First-principles data

| Compound | System | Theory | Remark | FS energy referenced to the separated reactants, neutral site and gas-phase H2 [eV] |
|---|---|---|---|---|
| an O vacancy near the interface of SiO2 on relaxed Si0.25Ge0.75(001) | 1.4 Å into the amorphous SiO2 from interface 1, total charge 0, reaction: Si-Si + H2 → Si-H + H-Si | RPBE | one path at one site in one model; the products have a lower arrangement; not checked against measurements | 1.06 |